Computed values

With DFT-PBE, we obtain for α-CsSnI₃ (Pm3̄m) (+2.4% [111] uniaxial strain) a calculated energy gap of 0.4 eV. When unstrained GeO2 (rutile, P42/mnm) is measured, the optical gap is 5.35 eV (direct-allowed transition). With HSE06@PBE, we obtain for rutile GeO2 (P42/mnm) (-3% biaxial strain in the (001) plane) a calculated energy gap of 3.3 eV. Calculations on Ta₃Nb₂C₅ (C2/m) ((001) biaxial strain, ε = -1%) with DFT-PBEsol yield a calculated energy gap of 0.0 eV. Calculations on WReSe₃Te (P3m1) with PBE+D3(BJ) yield a calculated energy gap of 0.0 eV. With PBE0@PBE, we obtain for PbCaHf₂O₆ (P4/mmm) a calculated energy gap of 5.2 eV. With DFT (LDA), we obtain for a 2D sheet of MnLa₂Se₂Te₂ a calculated energy gap of 0.6 eV. Calculations on a 2D sheet of MoWTe₄ with HSE06@PBE yield a calculated energy gap of 1.7 eV. With DFT-HSE06, we obtain for ScTaO4 (C2/c) a calculated energy gap of 5.3 eV. With HSE06@PBE, we obtain for CdZn₃SO₃ (Pm) ((001) in-plane biaxial strain of +1.5%, no out-of-plane cell relaxation) a calculated energy gap of 1.5 eV. Calculations on MoSeTe (P-6m2) with DFT (LDA) yield a calculated energy gap of 0.6 eV. Calculations on PbSi₄C₅ (I4̄m2) with DFT-PBEsol yield a calculated energy gap of 0.8 eV. With r2SCAN+D3(BJ), we obtain for GaB₃N₂P₂ (Imm2) ((010) biaxial strain, ε = +0.8%) a calculated energy gap of 1.7 eV. Experiment gives Mg2Sn (antifluorite, Fm-3m) at ambient pressure a band gap of 0.32 eV. Calculations on antifluorite Mg₂Sn (Fm3̄m) (at p = 6 GPa) with r2SCAN0 yield a calculated energy gap of 1.2 eV. With DFT-PBE, we obtain for Pb3ZrTi2O9 (P4mm) (+1% biaxial strain in the (001) plane) a calculated energy gap of 1.5 eV. With GW (G0W0 from PBE), we obtain for Al₂AsSb (P4̄m2) ((001) biaxial strain, ε = -1%) a calculated energy gap of 1.1 eV. With r2SCAN+rVV10, we obtain for Bi₅AsSe₃Te₃ (P3m1) a calculated energy gap of 0.0 eV.